First-principles data

InSb (F-43m) with Hg replacing 3.12% of the In atoms (4.5×10²⁰ cm⁻³), periodic dopant array, charge state q = 0, cell fixed to the undoped r2SCAN+rVV10 lattice, no SOC | LAK on r²SCAN geometries (remark: the same calculation in HSE06 missed its lab check) | upward shift of the absorption onset energy 0.326 eV | hole optical effective mass 0.378 m0 | Drude plasma frequency 1.28 eV
F-43m InAs with [Ca_In] = 1.1×10²¹ cm⁻³ (6.25% of In sites), periodic dopant array, charge state q = 0, cell fixed to the undoped r2SCAN+rVV10 lattice, no SOC | TASK on r²SCAN geometries (remark: the same calculation in HSE06 missed its lab check) | upward shift of the absorption onset energy 0.782 eV | hole optical effective mass 0.646 m0 | Drude plasma frequency 1.54 eV
crystalline InGaZnO4 (R3m) at a substitutional Ti doping level of 3.1×10²¹/cm³ (Zn-site fraction 25%), crystal with separate Ga and Zn layers, neutral dopants in a periodic supercell, undoped r2SCAN lattice parameters, Cs site symmetry, without SOC | LAK on r²SCAN geometries (remark: the same calculation in HSE06 missed its lab check; another form is close in energy, and other methods may prefer it) | Burstein–Moss shift of the undoped host at the same electron concentration in the rigid-band approximation 1.960 eV | optical effective mass m*_opt from rigidly filling the undoped host's conduction band with as many electrons 0.646 m0 | bare plasma frequency ωp of the pristine host under rigid-band n-type doping to the same carrier density 2.56 eV
F-43m ZnTe with [Cu_Zn] = 1.1×10²¹ cm⁻³ (6.25% of Zn sites), periodic dopant array, charge state q = 0, cell fixed to the undoped r2SCAN+rVV10 lattice, no SOC | HSE06 on r²SCAN geometries (remark: this method missed its lab check) | Burstein–Moss shift ΔEBM (undoped host, rigid bands, same hole concentration) 0.465 eV | hole optical mass from rigid-band filling of the pure host to the same carrier concentration 0.533 m0 | unscreened plasma frequency ħω_p (rigid-band model of the undoped host, same hole density) 1.70 eV
bulk ZnO (P63mc) in which arsenic occupies 6.25% of the zinc positions (impurity density 2.6×10²¹ cm⁻³), periodic neutral doping, host r2SCAN lattice, single mirror plane at the site, without spin-orbit coupling | TASK on r²SCAN geometries (remark: the same calculation in HSE06 missed its lab check) | Burstein–Moss shift of the undoped host at the same electron concentration in the rigid-band approximation 1.948 eV | optical effective mass m*_opt from rigidly filling the undoped host's conduction band with as many electrons 0.559 m0 | bare plasma frequency ωp of the pristine host under rigid-band n-type doping to the same carrier density 2.55 eV
MgZnO2 (Pmc21) with In on 12.5% of the Zn sites (2.6×10²¹ cm⁻³), ordered alloy, periodic array of neutral dopants, at the undoped r2SCAN lattice, no spin-orbit coupling | HSE06 on r²SCAN geometries (remark: this method missed its lab check) | Burstein–Moss shift of the undoped host at the same electron concentration in the rigid-band approximation 1.617 eV | optical effective mass m*_opt from rigidly filling the undoped host's conduction band with as many electrons 0.575 m0 | bare plasma frequency ωp of the pristine host under rigid-band n-type doping to the same carrier density 2.52 eV
MgZnO2 (Pmc21) with F on 6.25% of the O sites (2.6×10²¹ cm⁻³), ordered alloy, periodic array of neutral dopants, site beside 2 Mg and 2 Zn, at the undoped r2SCAN lattice, site symmetry m, no spin-orbit coupling | DFT (r2SCAN) (remark: the same calculation in HSE06 missed its lab check; another form is close in energy, and other methods may prefer it) | Burstein–Moss shift of the undoped host at the same electron concentration in the rigid-band approximation 1.588 eV | optical effective mass m*_opt from rigidly filling the undoped host's conduction band with as many electrons 0.601 m0 | bare plasma frequency ωp of the pristine host under rigid-band n-type doping to the same carrier density 2.46 eV
cubic ZnS (F-43m) with Br on 6.25% of the S sites (1.6×10²¹ cm⁻³), periodic array of neutral dopants, at the undoped r2SCAN lattice, no spin-orbit coupling | HSE06 on r²SCAN geometries (remark: this method missed its lab check) | Burstein–Moss shift of the undoped host at the same electron concentration in the rigid-band approximation 1.367 eV | optical effective mass m*_opt from rigidly filling the undoped host's conduction band with as many electrons 0.489 m0 | bare plasma frequency ωp of the pristine host under rigid-band n-type doping to the same carrier density 2.12 eV
Zn2SnO4 (P4122) with a 3.12% Sb fraction on the Zn sublattice (7.7×10²⁰ cm⁻³), ordered neutral dopants, site CN = 4 (O neighbors), undoped-host lattice (r2SCAN), site sym. 2, w/o SOC | TASK on r²SCAN geometries (remark: the same calculation in HSE06 missed its lab check) | Burstein–Moss shift of the undoped host at the same electron concentration in the rigid-band approximation 0.881 eV | optical effective mass m*_opt from rigidly filling the undoped host's conduction band with as many electrons 0.416 m0 | bare plasma frequency ωp of the pristine host under rigid-band n-type doping to the same carrier density 1.60 eV
Zn2SnO4 (P4122) with 12.5% Ti substitution for Zn (3.1×10²¹ cm⁻³), periodic supercell, dopant charge state q = 0, site next to 6 O, undoped r2SCAN cell parameters, SOC not included | HSE06 on r²SCAN geometries (remark: this method missed its lab check) | Burstein–Moss shift of the undoped host at the same electron concentration in the rigid-band approximation 1.940 eV | optical effective mass m*_opt from rigidly filling the undoped host's conduction band with as many electrons 0.567 m0 | bare plasma frequency ωp of the pristine host under rigid-band n-type doping to the same carrier density 2.74 eV
CdTe (F-43m) with I replacing 3.12% of the Te atoms (4.5×10²⁰ cm⁻³), periodic dopant array, charge state q = 0, cell fixed to the undoped r2SCAN+rVV10 lattice, no SOC | TASK on r²SCAN geometries (remark: the same calculation in HSE06 missed its lab check) | Burstein–Moss shift of the undoped host at the same electron concentration in the rigid-band approximation 0.989 eV | optical effective mass m*_opt from rigidly filling the undoped host's conduction band with as many electrons 0.396 m0 | bare plasma frequency ωp of the pristine host under rigid-band n-type doping to the same carrier density 1.25 eV
GaSb (F-43m) with Cd replacing 3.12% of the Ga atoms (5.5×10²⁰ cm⁻³), periodic dopant array, charge state q = 0, cell fixed to the undoped r2SCAN+rVV10 lattice, no SOC | DFT (r2SCAN) (remark: the same calculation in HSE06 missed its lab check) | Burstein–Moss shift ΔEBM (undoped host, rigid bands, same hole concentration) 0.487 eV | hole optical mass from rigid-band filling of the pure host to the same carrier concentration 0.320 m0 | unscreened plasma frequency ħω_p (rigid-band model of the undoped host, same hole density) 1.54 eV
CdTe (F-43m) with I replacing 6.25% of the Te atoms (9.0×10²⁰ cm⁻³), periodic dopant array, charge state q = 0, cell fixed to the undoped r2SCAN+rVV10 lattice, no SOC | DFT (r2SCAN) (remark: the same calculation in HSE06 missed its lab check) | Burstein–Moss shift of the undoped host at the same electron concentration in the rigid-band approximation 1.275 eV | optical effective mass m*_opt from rigidly filling the undoped host's conduction band with as many electrons 0.368 m0 | bare plasma frequency ωp of the pristine host under rigid-band n-type doping to the same carrier density 1.84 eV
sulfur-doped GaAlAs2 (P-4m2) containing 6.8×10²⁰ cm⁻³ of substitutional S_As (3.12% of that sublattice), atomically ordered alloy, neutral dopants on a regular lattice, r2SCAN cell of the dopant-free crystal, SOC off | DFT (r2SCAN) (remark: the same calculation in HSE06 missed its lab check) | Burstein–Moss shift of the undoped host at the same electron concentration in the rigid-band approximation 0.374 eV | optical effective mass m*_opt from rigidly filling the undoped host's conduction band with as many electrons 0.329 m0 | bare plasma frequency ωp of the pristine host under rigid-band n-type doping to the same carrier density 1.69 eV
MgZnO2 (Pmc21) with Nb on 3.12% of the Mg sites (6.6×10²⁰ cm⁻³), ordered alloy, periodic array of neutral dopants, at the undoped r2SCAN lattice, no spin-orbit coupling | LAK on r²SCAN geometries (remark: the same calculation in HSE06 missed its lab check) | Burstein–Moss shift of the undoped host at the same electron concentration in the rigid-band approximation 0.746 eV | optical effective mass m*_opt from rigidly filling the undoped host's conduction band with as many electrons 0.441 m0 | bare plasma frequency ωp of the pristine host under rigid-band n-type doping to the same carrier density 1.44 eV
InSb (F-43m) with Si replacing 1.56% of the Sb atoms (2.3×10²⁰ cm⁻³), periodic dopant array, charge state q = 0, cell fixed to the undoped r2SCAN+rVV10 lattice, no SOC | TASK on r²SCAN geometries (remark: the same calculation in HSE06 missed its lab check) | Burstein–Moss shift ΔEBM (undoped host, rigid bands, same hole concentration) 0.271 eV | hole optical mass from rigid-band filling of the pure host to the same carrier concentration 0.352 m0 | unscreened plasma frequency ħω_p (rigid-band model of the undoped host, same hole density) 0.939 eV